[ωB97X-D3(BJ)] gaseous SiH2(py)⁻, doublet, anion of: dihydrido(pyridine)silicon: zero-point energy = 2.797 eV
[ωB97X-D3(BJ)] gaseous Mo(NtBu)(NH2), name: amido(tert-butylimido)molybdenum: zero-point energy = 4.114 eV
[ωB97X-D3(BJ)] gaseous MoFCl5, name: pentachlorofluoromolybdenum: zero-point energy = 0.250 eV, lowest harmonic frequency = 57 1/cm, highest vibrational frequency in the harmonic approximation = 667 1/cm
[ωB97X-D3(BJ)] gaseous ZrCp(NMe2)3⁺, doublet, cation of: (cyclopentadienyl)tris(dimethylamido)zirconium: zero-point energy = 9.022 eV
[ωB97X-D3(BJ)] gaseous Rh(EtCp)(CO)2, name: dicarbonyl(ethylcyclopentadienyl)rhodium: zero-point energy = 4.317 eV
[ωB97X-D3(BJ)] gaseous MoCl5(NHMe)⁻, doublet, anion of: pentachloro(methylamido)molybdenum: zero-point energy = 1.661 eV
[ωB97X-D3(BJ)] gaseous Ir(OAc)3⁺, doublet, cation of: tris(acetato)iridium: zero-point energy = 4.284 eV
[ωB97X-D3(BJ)] gaseous GaHF, name: fluorohydridogallium: zero-point energy = 0.184 eV
[ωB97X-D3(BJ)] gaseous CuMe, name: methylcopper: zero-point energy = 0.948 eV, lowest harmonic frequency = 544 1/cm, highest vibrational frequency in the harmonic approximation = 3147 1/cm
[ωB97X-D3(BJ)] gaseous Hf(NMe2)3⁺, singlet, cation of: tris(dimethylamido)hafnium: zero-point energy = 6.748 eV
[ωB97X-D3(BJ)] gaseous AlI⁺, doublet, cation of: aluminium monoiodide: zero-point energy = 0.025 eV, harmonic frequency = 399 1/cm
[ωB97X-D3(BJ)] gaseous GeH2(py)⁻, doublet, anion of: dihydrido(pyridine)germanium: zero-point energy = 2.750 eV